Calculated properties

We ran a fit to the RPA's screening (on r²SCAN's bands) on monoclinic YSiTe$_3$ (No. 14) and found that its inverse range of the screening is 1.20 Å⁻¹.
When the (0001) face of trigonal Ac$_2$Pd$_6$Si (No. 164) is calculated with RPBE, the adsorption energy of O by RPBE is 0.85 eV, the adsorption energy of CO by RPBE is -0.58 eV and the adsorption energy of O less that of CO by RPBE is 1.43 eV.